Computed values

naquite (FeSi), (111) biaxial strain, ε = -1% by DFT (PBE) => volume 10.8 Å^3/atom